1. Sr2SbTaO6 [Fm-3m, no. 225], under an applied pressure of 6 GPa: LAK enthalpy difference with respect to the R-3 structure 98.13 meV per atom